Calculated properties

DFT-LDA gives MoSi2C3 (Imm2) (-2.25% uniaxial strain along [100], other dimensions held) a DOS within ~0.2 eV of E_F of 0.389 states/eV per atom.
GGA-PBE gives VWS4 (P21/c) (at 5 GPa) a lattice parameter a of 5.841 Å, a b of 5.849 Å, a c of 5.844 Å, a density ρ of 6.043 g/cc, a mean distance to the closest neighbouring atom of 2.390 Å and an average of the 6 shortest interatomic distances from the W site of 2.398 Å.